Simulation summary

At the DFT-r2SCAN level, RhGa2 in P4/mmm (cell parameters taken from CoGa2) shows a mean nearest-neighbor separation of 2.428 Å and a mean distance d_avg of the 10 nearest atoms from the Rh site of 2.468 Å. According to DFT-PBEsol, FeCo6Ga3 in P21/m (+3% uniaxial deformation along [100], cell otherwise fixed) has a mean nearest-neighbor separation of 2.423 Å, a min. Ga–1NN distance of 2.423 Å and a distance from gallium to the furthest atom in its first coordination sphere of 2.920 Å. According to DFT-r2SCAN, CaTi2O4 in Cmcm (applied [100]–[001] shear of +4.5%) has a mean nearest-neighbor separation of 2.044 Å, a min. O–1NN distance of 1.967 Å and a distance from oxygen to the furthest atom in its first coordination sphere of 2.436 Å. According to DFT-r2SCAN, CaCrF6 in Fm-3m (cell parameters taken from CaTiF6) has a mean nearest-neighbor separation of 1.895 Å and a mean distance d_avg of the 6 nearest atoms from the Cr site of 1.838 Å. At the DFT-HSE06 level, BiTlF6 in Fm-3m (+2.4% uniaxial deformation along [001], cell otherwise fixed) shows a mean nearest-neighbor separation of 2.188 Å, a min. F–1NN distance of 2.162 Å and a distance from fluorine to the furthest atom in its first coordination sphere of 2.300 Å. According to DFT-r2SCAN, Cd2OTe in I-42d (+1.5% biaxial strain in the (100) plane, other dimensions held) has a mean nearest-neighbor separation of 2.406 Å, a min. Cd–1NN distance of 2.251 Å and a distance from cadmium to the furthest atom in its first coordination sphere of 2.254 Å. According to DFT-HSE06, Li2Ba2SbBi in P-6m2 (applied [0001]–[11-20] shear of +4.5%) has a mean nearest-neighbor separation of 3.097 Å, a min. Ba–1NN distance of 3.580 Å and a distance from barium to the furthest atom in its first coordination sphere of 3.755 Å. At the DFT-r2SCAN level, Pt2CoPdNi4Si4 in Amm2 (+1% equibiaxial strain in (001), other strain components zero) shows a mean nearest-neighbor separation of 2.299 Å, a min. Pt–1NN distance of 2.343 Å and a distance from platinum to the furthest atom in its first coordination sphere of 3.002 Å.